Computed values

Within PBEsol on rescaled r2SCAN geometries, an unsupported Ø 0.46 nm nanowire with [100] axial orientation, made of nickel monoaluminide (Pm-3m) (4 atoms per unit cell, composition Al2Ni2) (remark: the relaxation wasn't fully converged; its moments gain little, and may vanish with more k-points) is found to have a maximum atomic magnetic moment of 0.05 μB, a minimum local magnetic moment (negative if antiparallel to the largest) of 0.01 μB and a sum of local magnetic moments per 4-atom cell of 0.12 μB. An unsupported Ø 0.79 nm nanowire with [110] axial orientation, made of molybdenum (Im-3m) (14 atoms/cell) was studied in PBEsol on rescaled r2SCAN geometries, where its maximum atomic magnetic moment equals 0.16 μB, its minimum local magnetic moment (negative if antiparallel to the largest) equals -0.01 μB and its sum of local magnetic moments per 14-atom cell equals 1.34 μB. Within PBEsol on rescaled r2SCAN geometries, an unsupported Ø 1.23 nm nanowire with [2-1-10] axial orientation, made of osmium (P63/mmc) (23 atoms/cell) (remark: functionals differ widely on its moments; its moments gain little, and may vanish with more k-points) is found to have a maximum atomic magnetic moment of 0.00 μB. An unsupported Ø 1.21 nm nanowire with [2-1-10] axial orientation, made of molybdenum monophosphide (P-6m2) (26 atoms per unit cell, composition Mo13P13) was studied in PBEsol on rescaled r2SCAN geometries (remark: functionals differ widely on its moments), where its maximum atomic magnetic moment equals 0.28 μB, its minimum local magnetic moment (negative if antiparallel to the largest) equals -0.24 μB and its sum of local magnetic moments per 26-atom cell equals 0.11 μB. Within RPBE on rescaled r2SCAN geometries, a free-standing 0.68 nm thick (110) film of Ir (Fm-3m) (5 atomic layers, with 9.5 H atoms/nm² adsorbed in an ordered layer on the top face) (remark: functionals differ widely on its moments) is found to have a maximum atomic magnetic moment of 0.00 μB. Within RPBE on rescaled r2SCAN geometries, a freestanding 1.48 nm (110) film of ruthenium monoaluminide (Pm-3m) (thickness of 7 atomic planes) (remark: functionals differ widely on its moments) is found to have a maximum atomic magnetic moment of 0.00 μB. An unsupported Ø 0.64 nm nanowire with [0001] axial orientation, made of elemental ruthenium (P63/mmc) (10 atoms/cell) was studied in PBEsol on rescaled r2SCAN geometries, where its maximum atomic magnetic moment equals 0.96 μB, its minimum local magnetic moment (negative if antiparallel to the largest) equals -0.68 μB and its sum of local magnetic moments per 10-atom cell equals 1.29 μB. Within r2SCAN, cleavage through a sheet of Os on Cu sites in the (111) plane of Cu (Fm-3m) (4.52 Os per nm² or 1 per 4 primitive cells of the plane, neutral cell, cut between atomic planes 2.06 Å apart) is found to have a maximum local magnetic moment at a rigid opening of 0.9 Å of 0.76 μB, a maximum local magnetic moment at a rigid opening of 1.4 Å of 0.96 μB, a maximum local magnetic moment at a rigid opening of 2.2 Å of 1.07 μB and a largest magnetic moment on any atom after complete rigid separation of 1.10 μB. Within r2SCAN, decohesion between adjacent (001) planes in titanium monoaluminide (P4/mmm) (Strukturbericht L1_0, initial layer spacing d = 2.03 Å across the cut, half-crystals ending in Ti and Al respectively) (remark: r2SCAN probably overstates the clean faces' magnetism) is found to have a maximum local magnetic moment at a rigid opening of 0.45 Å of 0.75 μB, a maximum local magnetic moment at a rigid opening of 0.6 Å of 0.76 μB, a maximum local magnetic moment at a rigid opening of 0.8 Å of 0.77 μB, a maximum local magnetic moment at a rigid opening of 1.05 Å of 0.78 μB, a maximum local magnetic moment at a rigid opening of 1.4 Å of 0.78 μB and a maximum local magnetic moment at a rigid opening of 1.9 Å of 0.78 μB. Within PBEsol, an unsupported Ø 0.85 nm nanowire with [110] axial orientation, made of cobalt monoaluminide (Pm-3m) (20 atoms per unit cell, composition Al10Co10) is found to have a maximum atomic magnetic moment of 1.23 μB, a minimum local magnetic moment (negative if antiparallel to the largest) of -0.97 μB and a sum of local magnetic moments per 20-atom cell of 0.80 μB. Within PBEsol on rescaled r2SCAN geometries, an unsupported Ø 0.99 nm nanowire with [10-10] axial orientation, made of tantalum(III) nitride (P-6m2) (36 atoms per unit cell, composition Ta18N18) is found to have a maximum atomic magnetic moment of 0.32 μB, a minimum local magnetic moment (negative if antiparallel to the largest) of -0.20 μB and a sum of local magnetic moments per 36-atom cell of 0.95 μB. A free-standing 0.95 nm diameter [100] nanowire of TiSi2 (Fddd) (with a the shortest axis and c the longest, 24 atoms per repeat, as Ti8Si16) was studied in RPBE on rescaled r2SCAN geometries (remark: partly reconstructed from the ideal cut; functionals differ widely on its moments; its moments gain little, and may vanish with more k-points), where its maximum atomic magnetic moment equals 0.18 μB, its minimum local magnetic moment (negative if antiparallel to the largest) equals -0.02 μB and its sum of local magnetic moments per 24-atom cell equals 0.42 μB. A freestanding 1.18 nm (001) film of niobium monoarsenide (I41md) (8 atomic layers thick, inequivalent surfaces, Nb-terminated top covered by an ordered hydrogen overlayer at 8.3 atoms nm⁻²) was studied in r2SCAN (remark: magnetic here, unlike the bulk, perhaps spuriously; functionals differ widely on its moments), where its maximum atomic magnetic moment equals 0.45 μB, its minimum local magnetic moment (negative if antiparallel to the largest) equals -0.03 μB and its sum of local magnetic moments per 9-atom cell equals 0.52 μB. Within PBEsol on rescaled r2SCAN geometries, an unsupported Ø 0.98 nm nanowire with [100] axial orientation, made of tantalum monophosphide (I41md) (16 atoms per unit cell, composition Ta8P8) is found to have a maximum atomic magnetic moment of 0.28 μB, a minimum local magnetic moment (negative if antiparallel to the largest) of -0.01 μB and a sum of local magnetic moments per 16-atom cell of 0.48 μB. An unsupported Ø 0.63 nm nanowire with [111] axial orientation, made of titanium(III) nitride (Fm-3m) (24 atoms per unit cell, composition Ti12N12) was studied in PBEsol on rescaled r2SCAN geometries, where its maximum atomic magnetic moment equals 0.20 μB, its minimum local magnetic moment (negative if antiparallel to the largest) equals -0.02 μB and its sum of local magnetic moments per 24-atom cell equals 0.91 μB. Within r2SCAN, decohesion between adjacent (110) planes in hafnium(III) nitride (Fm-3m) (both surfaces Hf–N terminated, initial interplanar distance 1.60 Å at the cleavage plane) (remark: r2SCAN probably overstates the clean faces' magnetism) is found to have a maximum local magnetic moment at a rigid opening of 1.9 Å of 0.29 μB, a maximum local magnetic moment at a rigid opening of 2.6 Å of 0.40 μB, a maximum local magnetic moment at a rigid opening of 3.6 Å of 0.48 μB and a largest magnetic moment on any atom after complete rigid separation of 0.52 μB.